Simulation summary

At the PBEsol on rescaled r2SCAN geometries level, the Ru-P complex formed by replacing two Cu atoms with one Ru and one P in cubic Cu (Fm-3m) (108-site cell, d_pair = 3.63 Å, site-to-site distance 3.57 Å, 4 host neighbors in common) (remark: the same calculation in r2SCAN missed its lab check on indium's pairs in Cu and Ag) shows a binding energy (positive for attraction) of -0.081 eV.
At the r2SCAN+rVV10 level, single Sn atom on freestanding 1T-SnS2 monolayer with two S vacancies at nearest sites on opposite faces (remark: this method missed its lab check) shows a binding energy at the most stable site, relative to the free atom (positive = bound) of 3.56 eV, a penetration transition-state energy vs. free atom of -1.48 eV, an energy relative to bulk Sn at its deepest site of -0.17 eV, a transition-state energy for passing through the sheet, relative to bulk Sn of 1.91 eV, a ΔE at the most stable site, relative to an adatom on the defect-free sheet of -1.22 eV and a relative energy of the pass-through transition state (zero: adatom on pristine sheet) of 0.86 eV.
According to HSE06+rVV10 on r2SCAN+rVV10 geometries, an Sc adatom on substrate-free graphene with a 5/7-ring tilt grain boundary of misorientation 21.8° (remark: the same calculation in r2SCAN+rVV10 missed its lab check) has a binding energy at the most stable site, relative to the free atom (positive = bound) of 2.34 eV, a penetration transition-state energy vs. free atom of 3.87 eV, a ΔE at the most stable site, relative to an adatom on the defect-free sheet of -1.14 eV and a relative energy of the pass-through transition state (zero: adatom on pristine sheet) of 5.07 eV.
According to RPBE on r2SCAN+rVV10 geometries, isolated lead atom on a free-standing hexagonal BN monolayer with a divacancy (remark: the same calculation in r2SCAN+rVV10 missed its lab check) has a binding energy at the most stable site, relative to the free atom (positive = bound) of 5.32 eV, a penetration transition-state energy vs. free atom of -2.58 eV, a ΔE at the most stable site, relative to an adatom on the defect-free sheet of -5.31 eV and a relative energy of the pass-through transition state (zero: adatom on pristine sheet) of -2.56 eV.
At the rev-vdW-DF2 on r2SCAN+rVV10 geometries level, one Ir atom on a free-standing 1H-MoSe2 sheet with an O impurity on one Se site of the upper surface (remark: the same calculation in r2SCAN+rVV10 missed its lab check) shows a binding energy at the most stable site, relative to the free atom (positive = bound) of 3.69 eV, a penetration transition-state energy vs. free atom of -2.11 eV, a ΔE at the most stable site, relative to an adatom on the defect-free sheet of -0.53 eV and a relative energy of the pass-through transition state (zero: adatom on pristine sheet) of 1.05 eV.
At the RPBE on r2SCAN+rVV10 geometries level, an W adatom on substrate-free graphene with a 5/7-ring tilt grain boundary of misorientation 21.8° (remark: the same calculation in r2SCAN+rVV10 missed its lab check) shows a binding energy at the most stable site, relative to the free atom (positive = bound) of 0.62 eV, a penetration transition-state energy vs. free atom of 1.80 eV, a ΔE at the most stable site, relative to an adatom on the defect-free sheet of -0.56 eV and a relative energy of the pass-through transition state (zero: adatom on pristine sheet) of 1.85 eV.
At the rev-vdW-DF2 on r2SCAN+rVV10 geometries level, isolated Rh atom on a suspended pristine 1T-PtS2 monolayer (remark: the same calculation in r2SCAN+rVV10 missed its lab check) shows a binding energy at the most stable site, relative to the free atom (positive = bound) of 3.58 eV.
According to RPBE on r2SCAN+rVV10 geometries, single Ta atom on freestanding 1T-ZrS2 monolayer with two S vacancies at nearest sites on opposite faces (remark: the same calculation in r2SCAN+rVV10 missed its lab check; includes a lasting relaxation of the sheet; the empty opening is metastable; a lower state that displaces an atom of the sheet isn't counted) has a binding energy at the most stable site, relative to the free atom (positive = bound) of 5.56 eV and a ΔE at the most stable site, relative to an adatom on the defect-free sheet of -0.23 eV.
At the rev-vdW-DF2 on r2SCAN+rVV10 geometries level, Sn/GaSe monolayer with one upper-face Se monovacancy (one Sn atom, no substrate) (remark: the same calculation in r2SCAN+rVV10 missed its lab check; may not be converged) shows a binding energy at the most stable site, relative to the free atom (positive = bound) of 2.66 eV, a penetration transition-state energy vs. free atom of -0.57 eV, a ΔE at the most stable site, relative to an adatom on the defect-free sheet of -1.78 eV and a relative energy of the pass-through transition state (zero: adatom on pristine sheet) of 0.32 eV.
At the rev-vdW-DF2 level, single Cd atom on freestanding 1H-TaS2 monolayer with an S divacancy formed by removing the top and bottom S atoms of one column (remark: the same calculation in r2SCAN+rVV10 missed its lab check) shows a binding energy at the most stable site, relative to the free atom (positive = bound) of 1.38 eV, a penetration transition-state energy vs. free atom of 0.97 eV, an energy relative to bulk Cd at its deepest site of -0.53 eV, a transition-state energy for passing through the sheet, relative to bulk Cd of 1.81 eV, a ΔE at the most stable site, relative to an adatom on the defect-free sheet of -0.86 eV and a relative energy of the pass-through transition state (zero: adatom on pristine sheet) of 1.48 eV.
According to rev-vdW-DF2 on r2SCAN+rVV10 geometries, one Mo atom on free-standing monolayer 1H-MoS2 with two S vacancies, one in each face and as close as they can be, at 2% biaxial tension (remark: the same calculation in r2SCAN+rVV10 missed its lab check) has a binding energy at the most stable site, relative to the free atom (positive = bound) of 4.84 eV, a penetration transition-state energy vs. free atom of -2.95 eV, a ΔE at the most stable site, relative to an adatom on the defect-free sheet of -2.94 eV and a relative energy of the pass-through transition state (zero: adatom on pristine sheet) of -1.04 eV.
At the RPBE on r2SCAN+rVV10 geometries level, one Pd atom on free-standing monolayer h-BN with a single B vacancy, at 4% biaxial tension (remark: the same calculation in r2SCAN+rVV10 missed its lab check) shows a binding energy at the most stable site, relative to the free atom (positive = bound) of 4.98 eV, a penetration transition-state energy vs. free atom of -3.82 eV, a ΔE at the most stable site, relative to an adatom on the defect-free sheet of -4.30 eV and a relative energy of the pass-through transition state (zero: adatom on pristine sheet) of -3.15 eV.
According to r2SCAN+rVV10, Ca single atom on pristine 2D hexagonal bilayer SiO2, free-standing (remark: this method missed its lab check) has a binding energy at the most stable site, relative to the free atom (positive = bound) of 0.43 eV, a penetration transition-state energy vs. free atom of 1.16 eV, an energy relative to bulk Ca at its deepest site of 1.80 eV and a transition-state energy for passing through the sheet, relative to bulk Ca of 3.40 eV.
At the r2SCAN+rVV10 on rev-vdW-DF2 geometries level, single Ti atom on freestanding 1H-TaS2 monolayer with one S vacancy in the top S layer (remark: this method missed its lab check; noisy, as this method makes the sheet falsely magnetic) shows a binding energy at the most stable site, relative to the free atom (positive = bound) of 5.29 eV, a penetration transition-state energy vs. free atom of -2.80 eV, a ΔE at the most stable site, relative to an adatom on the defect-free sheet of 0.50 eV and a relative energy of the pass-through transition state (zero: adatom on pristine sheet) of 2.98 eV.
At the HSE06+rVV10 on r2SCAN+rVV10 geometries level, lone Li atom on a substrate-free pristine 1H-MoSe2 single layer (remark: the same calculation in r2SCAN+rVV10 missed its lab check) shows a binding energy at the most stable site, relative to the free atom (positive = bound) of 1.63 eV and a penetration transition-state energy vs. free atom of 0.83 eV.
At the r2SCAN+rVV10 level, one Cu atom on free-standing graphene with a six-atom hole (one ring) whose 6 rim atoms each carry one F (remark: this method missed its lab check; a lower state that displaces an atom of the sheet isn't counted) shows a binding energy at the most stable site, relative to the free atom (positive = bound) of 0.70 eV, an energy relative to bulk Cu at its deepest site of 3.43 eV and a ΔE at the most stable site, relative to an adatom on the defect-free sheet of -0.08 eV.
According to r2SCAN+rVV10, one Al atom on free-standing monolayer 1H-WS2 with a vacancy of one W and three of its S neighbours (cut from the upper face) (remark: this method missed its lab check) has a binding energy at the most stable site, relative to the free atom (positive = bound) of 4.51 eV, a penetration transition-state energy vs. free atom of -2.94 eV, an energy relative to bulk Al at its deepest site of -0.77 eV, a transition-state energy for passing through the sheet, relative to bulk Al of 0.79 eV, a ΔE at the most stable site, relative to an adatom on the defect-free sheet of -3.42 eV and a relative energy of the pass-through transition state (zero: adatom on pristine sheet) of -1.85 eV.
At the r2SCAN+rVV10 level, single palladium atom on free-standing graphene with a C monovacancy under a 2% biaxial tensile strain (remark: this method missed its lab check) shows a binding energy at the most stable site, relative to the free atom (positive = bound) of 6.12 eV, a penetration transition-state energy vs. free atom of -3.56 eV, an energy relative to bulk Pd at its deepest site of -1.68 eV, a transition-state energy for passing through the sheet, relative to bulk Pd of 0.87 eV, a ΔE at the most stable site, relative to an adatom on the defect-free sheet of -4.48 eV and a relative energy of the pass-through transition state (zero: adatom on pristine sheet) of -1.92 eV.
According to r2SCAN+rVV10, lone cobalt adatom on suspended monolayer graphene with a subnanometre pore of one missing C6 ring, its 6 rim atoms replaced by nitrogen (remark: this method missed its lab check) has a binding energy at the most stable site, relative to the free atom (positive = bound) of 4.40 eV, an energy relative to bulk Co at its deepest site of 0.50 eV and a ΔE at the most stable site, relative to an adatom on the defect-free sheet of -3.57 eV.
At the RPBE on r2SCAN+rVV10 geometries level, one silver atom on free-standing graphene with a six-atom hole (one ring) whose 6 rim atoms each carry one fluorine atom (remark: the same calculation in r2SCAN+rVV10 missed its lab check) shows a binding energy at the most stable site, relative to the free atom (positive = bound) of -0.25 eV, a penetration transition-state energy vs. free atom of 2.57 eV, a ΔE at the most stable site, relative to an adatom on the defect-free sheet of 0.01 eV and a relative energy of the pass-through transition state (zero: adatom on pristine sheet) of 2.33 eV.
According to r2SCAN+rVV10, one Ta atom on free-standing monolayer 1H-MoS2 with a 21.8° tilt boundary of pentagons and heptagons, with Mo-Mo bonds (remark: this method missed its lab check) has a binding energy at the most stable site, relative to the free atom (positive = bound) of 7.68 eV, a penetration transition-state energy vs. free atom of -6.55 eV, an energy relative to bulk Ta at its deepest site of 0.63 eV, a transition-state energy for passing through the sheet, relative to bulk Ta of 1.76 eV, a ΔE at the most stable site, relative to an adatom on the defect-free sheet of -4.56 eV and a relative energy of the pass-through transition state (zero: adatom on pristine sheet) of -3.43 eV.
According to r²SCAN, the H_i–H_i defect pair in hexagonal Ru (P63/mmc) (supercell of 96 sites, d(H–H) = 2.25 Å, 3 host neighbors in common, CN(H–Ru) = 6 each) (remark: not checked against measurements) has a binding energy (positive for attraction) of -0.033 eV.
At the r2SCAN+rVV10 level, a single Mg atom on unsupported monolayer hexagonal BN with a one-ring, six-atom pore (remark: this method missed its lab check) shows a binding energy at the most stable site, relative to the free atom (positive = bound) of 4.05 eV, an energy relative to bulk Mg at its deepest site of -2.23 eV and a ΔE at the most stable site, relative to an adatom on the defect-free sheet of -3.90 eV.
At the HSE06+rVV10 on r2SCAN+rVV10 geometries level, single Pt atom on freestanding 1T-TiS2 monolayer with two S vacancies at nearest sites on opposite faces (remark: the same calculation in r2SCAN+rVV10 missed its lab check; the empty opening is metastable) shows a binding energy at the most stable site, relative to the free atom (positive = bound) of 5.36 eV, a penetration transition-state energy vs. free atom of -4.46 eV, a ΔE at the most stable site, relative to an adatom on the defect-free sheet of -1.00 eV and a relative energy of the pass-through transition state (zero: adatom on pristine sheet) of -0.10 eV.